Simulation summary

DFT-r2SCAN run on amorphous ternary oxide containing gallium and zinc in a mole ratio of 5 to 1, O atom (bonded to 3 Ga; 3.77 Å from the defect) at an O vacancy holding one H (charge +1; as H on metal; the missing O was bonded to 3 Ga; nearest metals Ga at 1.9 Å, Ga at 2.0 Å, Ga at 2.3 Å, Ga at 3.4 Å and Ga at 3.4 Å) (remark: such values missed their lab check; a learned potential made the glass) finished: ¹⁷O QCC (C_Q) = 6.09 MHz, asymmetry parameter η of the electric field gradient tensor = 0.34
HSE06 on r2SCAN geometries run on amorphous ternary oxide containing indium and gallium in a mole ratio of 1 to 2, O atom (bonded to 4 In; 3.81 Å from the defect) at interstitial H (charge -1; as a hydroxyl; nearest metals Ga at 2.3 Å, In at 2.5 Å, In at 2.5 Å, In at 2.8 Å and Ga at 3.1 Å) (remark: such values missed their lab check; a learned potential made the glass; metals trap two of the electrons, and in HSE06 such forms are almost never as stable as charge +1; includes a lasting rearrangement of the glass) finished: ¹⁷O QCC (C_Q) = -2.95 MHz
LAK on r2SCAN geometries run on amorphous ternary oxide containing indium and gallium in a mole ratio of 1 to 5, O atom (bonded to 1 In and 3 Ga; to 1 In and 2 Ga without the defect; 3.77 Å from the defect) at an O vacancy with two H 4.0 and 5.8 Å away (charge +2; as one H on metal and a hydroxyl; the missing O was bonded to 3 Ga; the metals nearest to the vacant site are Ga at 2.1 Å, Ga at 2.2 Å, Ga at 2.6 Å, Ga at 2.8 Å and Ga at 3.0 Å) (remark: such values missed their lab check; a learned potential made the glass; includes a lasting rearrangement of the glass; the sign means little, as η is near 1) finished: ¹⁷O QCC (C_Q) = -1.93 MHz
LAK on r2SCAN geometries run on amorphous ternary oxide containing indium and gallium in a mole ratio of 3 to 1, O atom (bonded to 3 In and 1 Ga at 1.91 to 2.49 Å), quenched structure 6, no defects (remark: such values missed their lab check; a learned potential made the glass) finished: ¹⁷O QCC (C_Q) = -0.97 MHz
LAK on r2SCAN geometries run on amorphous ternary oxide containing indium and zinc in a mole ratio of 1 to 3, O atom (bonded to 1 In and 3 Zn; 3.80 Å from the defect) at an O vacancy (charge 0; the missing O was bonded to 2 In and 1 Zn; nearest metals In at 2.0 Å, In at 2.1 Å, Zn at 2.6 Å, Zn at 2.8 Å and Zn at 3.4 Å) (remark: such values missed their lab check; a learned potential made the glass; it may ionize in a larger cell) finished: ¹⁷O QCC (C_Q) = 2.84 MHz
HSE06 on r2SCAN geometries run on a-In–Ga–Zn–O with cation ratio In:Ga:Zn = 1:3:6, O atom (bonded to 3 Zn; 3.09 Å from the defect) at an O vacancy holding one H (charge +1; as H on metal; the missing O was bonded to 1 Ga and 3 Zn; nearest metals Zn at 1.8 Å, Zn at 1.8 Å, Zn at 2.7 Å, Zn at 2.9 Å and Ga at 2.9 Å) (remark: such values missed their lab check; a learned potential made the glass; includes a lasting rearrangement of the glass) finished: ¹⁷O QCC (C_Q) = 5.65 MHz
DFT-r2SCAN run on a-In–Ga–Zn–O with cation ratio In:Ga:Zn = 1:3:2, O atom (bonded to 1 In, 1 Ga and 2 Zn; 2.92 Å from the defect) at an O vacancy holding one H (charge +1; as H on metal; the missing O was bonded to 2 Ga and 1 Zn; nearest metals Ga at 1.8 Å, Ga at 1.9 Å, Zn at 2.2 Å, Ga at 2.9 Å and Zn at 3.4 Å) (remark: such values missed their lab check; a learned potential made the glass) finished: ¹⁷O QCC (C_Q) = -2.76 MHz, asymmetry parameter η of the electric field gradient tensor = 0.66
HSE06 on r2SCAN geometries run on a-In–Ga–Zn–O with cation ratio In:Ga:Zn = 1:2:1, O atom (of a hydroxyl; neighbours In at 2.26 Å (which has 6 O), Zn at 2.34 Å (5 O), Zn at 2.42 Å (5 O), In at 2.64 Å (6 O); H at 0.968 Å; 0.97 Å from the defect) at interstitial H (charge -1; as a hydroxyl; nearest metals In at 2.5 Å, Zn at 2.6 Å, In at 2.7 Å, In at 2.7 Å and Zn at 2.8 Å) (remark: such values missed their lab check; a learned potential made the glass; it may ionize in a larger cell; metals trap two of the electrons, and in HSE06 such forms are almost never as stable as charge +1; includes a lasting rearrangement of the glass) finished: ¹⁷O QCC (C_Q) = -6.31 MHz, asymmetry parameter η of the electric field gradient tensor = 0.47
LAK on r2SCAN geometries run on a-In–Ga–Zn–O with cation ratio In:Ga:Zn = 3:2:1, O atom (bonded to 2 In and 2 Zn; 3.93 Å from the defect) at an O vacancy holding two H (charge 0; as two H on metals; the missing O was bonded to 2 In, 1 Ga and 1 Zn; nearest metals Zn at 1.7 Å, Ga at 2.0 Å, In at 2.8 Å, In at 2.8 Å and In at 3.2 Å) (remark: such values missed their lab check; a learned potential made the glass; includes a lasting rearrangement of the glass) finished: ¹⁷O QCC (C_Q) = -2.81 MHz
HSE06 on r2SCAN geometries run on amorphous ternary oxide containing indium and gallium in a mole ratio of 1 to 1, O atom (bonded to 2 In and 1 Ga; 3.10 Å from the defect) at an O vacancy (charge +2; the missing O was bonded to 3 Ga; nearest metals Ga at 2.0 Å, Ga at 2.2 Å, Ga at 2.3 Å, Ga at 3.2 Å and In at 3.5 Å) (remark: such values missed their lab check; a learned potential made the glass) finished: ¹⁷O QCC (C_Q) = 6.72 MHz
DFT-r2SCAN run on amorphous ternary oxide containing gallium and zinc in a mole ratio of 1 to 1, O atom (bonded to 1 Ga and 2 Zn; 2.84 Å from the defect) at an O vacancy holding two H (charge 0; as two H on metals; the missing O was bonded to 2 Ga and 1 Zn; nearest metals Ga at 1.8 Å, Ga at 1.9 Å, Zn at 2.4 Å, Zn at 2.6 Å and Ga at 3.4 Å) (remark: such values missed their lab check; a learned potential made the glass; includes a lasting rearrangement of the glass; the sign means little, as η is near 1) finished: ¹⁷O QCC (C_Q) = 4.38 MHz, asymmetry parameter η of the electric field gradient tensor = 0.98
LAK on r2SCAN geometries run on a-In–Ga–Zn–O with cation ratio In:Ga:Zn = 2:1:3, O atom (bonded to 1 In, 1 Ga and 2 Zn; 2.84 Å from the defect) at an O vacancy holding one H (charge -1; as H on metal; the missing O was bonded to 2 In and 2 Zn; nearest metals In at 1.4 Å, In at 2.3 Å, Zn at 2.4 Å, Zn at 3.1 Å and Zn at 3.1 Å) (remark: such values missed their lab check; a learned potential made the glass; it may ionize in a larger cell; metals trap two of the electrons, and in HSE06 such forms are almost never as stable as charge +1; the sign means little, as η is near 1) finished: ¹⁷O QCC (C_Q) = -2.31 MHz
DFT-r2SCAN run on a-In–Ga–Zn–O with cation ratio In:Ga:Zn = 2:1:1, O atom (bonded to 1 In, 1 Ga and 1 Zn; 3.53 Å from the defect) at an O vacancy with one H 3.7 Å away (charge -1; as H on metal; the missing O was bonded to 1 In, 1 Ga and 1 Zn; the metals nearest to the vacant site are In at 2.2 Å, In at 2.6 Å, Ga at 3.3 Å, Zn at 3.6 Å and Ga at 3.8 Å) (remark: such values missed their lab check; a learned potential made the glass; it may ionize in a larger cell; metals trap two of the electrons, and in HSE06 such forms are almost never as stable as charge +1; includes a lasting rearrangement of the glass) finished: ¹⁷O QCC (C_Q) = 4.28 MHz, asymmetry parameter η of the electric field gradient tensor = 0.57
DFT-r2SCAN run on InGaZnO4 (amorphous), O atom (bonded to 4 Zn; 2.86 Å from the defect) at an O vacancy with one H 4.0 Å away (charge -1; as H on metal; the missing O was bonded to 1 In, 1 Ga and 1 Zn; the metals nearest to the vacant site are Ga at 1.4 Å, In at 1.7 Å, Zn at 2.2 Å, Zn at 3.3 Å and In at 3.5 Å) (remark: such values missed their lab check; a learned potential made the glass; metals trap two of the electrons, and in HSE06 such forms are almost never as stable as charge +1) finished: ¹⁷O QCC (C_Q) = 2.40 MHz, asymmetry parameter η of the electric field gradient tensor = 0.35
LAK on r2SCAN geometries run on a-In–Ga–Zn–O with cation ratio In:Ga:Zn = 1:1:2, O atom (bonded to 1 In, 1 Ga and 1 Zn; to 2 In, 1 Ga and 1 Zn without the defect; 1.81 Å from the defect) at an O vacancy (charge +2; the missing O was bonded to 1 In, 1 Ga and 1 Zn; nearest metals In at 2.2 Å, Ga at 2.3 Å, Zn at 2.4 Å, Zn at 3.2 Å and Zn at 3.3 Å) (remark: such values missed their lab check; a learned potential made the glass) finished: ¹⁷O QCC (C_Q) = 4.17 MHz
LAK on r2SCAN geometries run on a-In–Ga–Zn–O with cation ratio In:Ga:Zn = 4:1:1, O atom (bonded to 4 In at 2.09 to 2.41 Å), quenched structure 6, no defects (remark: such values missed their lab check; a learned potential made the glass) finished: ¹⁷O QCC (C_Q) = -2.13 MHz